Simulation summary

compound & symmetry & system & method & remark & result \\
\hline
amorphous Ga2O3 & - & O atom (bonded to 3 Ga; to 2 Ga without the defect; 3.04 Å from the defect) at an O vacancy (charge 0; the missing O was bonded to 3 Ga; nearest metals Ga at 1.7 Å, Ga at 1.9 Å, Ga at 3.1 Å, Ga at 3.2 Å and Ga at 3.7 Å) & LAK on r²SCAN geometries & such values missed their lab check; a learned potential made the glass; includes a lasting rearrangement of the glass & quadrupole coupling C_Q of ¹⁷O -4.90 MHz \\
3C-SiC (F-43m) containing 1.8×10²¹ cm⁻³ of substitutional In_C (3.7% of the C sublattice) & - & neutral dopants in a periodic supercell, undoped r2SCAN lattice parameters, without SOC & TASK on r²SCAN geometries & not checked against measurements & theoretical mean energy of the second-lowest minority-spin impurity band in the gap (above the valence band edge) 2.13 eV; theoretical bottom of the second-lowest minority-spin impurity band in the gap (above the valence band edge) 1.82 eV; theoretical top of the second-lowest minority-spin impurity band in the gap (above the valence band edge) 2.59 eV; filling of the second-lowest minority-spin impurity band in the gap 74 %; share on In of the second-lowest minority-spin impurity band in the gap 31 %; share on In's neighbors of the second-lowest minority-spin impurity band in the gap 25 % \\
cubic Y$_{2}$O$_{3}$ & Ia$\bar{3}$ & yttrium-site silicon adjacent to an interstitial hydrogen atom, global-minimum configuration found for each charge state & DFT-HSE06 & not checked against measurements & relaxation volume (charge +2, Fermi level at the valence band top) -8.7 Å³; relaxation volume (charge +2, Fermi level at the conduction band bottom) 0.6 Å³; slope of the formation energy with tensile biaxial strain in the (001) plane (charge +2, Fermi level at the valence band top, minimum over orientations) 38 meV/%; slope of the formation energy with tensile biaxial strain in the (001) plane (charge +2, Fermi level at the valence band top, maximum over orientations) 117 meV/%; slope of the formation energy with tensile strain under uniaxial stress along [110] (charge +2, Fermi level at the valence band top, minimum over orientations) 0 meV/%; slope of the formation energy with tensile strain under uniaxial stress along [110] (charge +2, Fermi level at the valence band top, maximum over orientations) 66 meV/% \\
Mo$_{2}$N & I4$_{1}$/amd & interstitial nickel diffusion & DFT-r2SCAN & - & Bader charge of Ni (in the lowest state) -0.70 e; magnetic moment of Ni (in the lowest state) 0.0 μB; relaxation volume (in the lowest state) 12.8 Å³; shortest Ni-Mo distance (in the lowest state) 2.24 Å; shortest Ni-N distance (in the lowest state) 2.85 Å \\
rearranged form of amorphous Si3N4 with NH2 and NH, then modified (added HCl: 5.2 per nm²) & - & recoil ejection of NH4 from the surface, kick along the outward normal to the group NH4 as a whole, which has no covalent bonds to the surface and whose N lies 1.01 Å below the highest atom, 1.16 nm² cell at 0 K & HSE06 on r²SCAN geometries & not checked against measurements; it's an ion on the surface but leaves neutral, so this includes moving an electron; a learned potential made the glass & frozen-atom removal energy (to take neutral NH4 far away with every atom frozen) 5.72 eV \\
p(2×2)-O/Ir(111) (0.25 ML, fcc hollow) & - & surface O atom (bonded to 3 Ir, and to Ti of the adsorbate; 0.1 Å above the adsorbate-free surface's top heavy atom) beside intact adsorbed TiCl4, θ = 0.98 nm⁻² & r²SCAN+rVV10 & - & shortest bond length O-Ir 2.10 Å; longest bond length O-Ir 2.14 Å; bond length O-Ti (to the adsorbate) 1.97 Å \\
brookite TiO2 & - & stress-free & DFT (LDA) & the same calculation in r2SCAN+rVV10 missed its lab check; these methods wrongly put other TiO2 phases below rutile; the brookite cell's phonons weren't tested & energy relative to the rutile phase -31.4 meV per formula unit \\
adsorbed layer of Ta atoms on Al-terminated Al$_{3}$Ta(110) & - & surface cell area 1.4 nm² & rev-vdW-DF2 & lies above a mixture of thinner and denser layers in rev-vdW-DF2 & mean Bader charge per adsorbate (15.8 per nm²) -0.15 e \\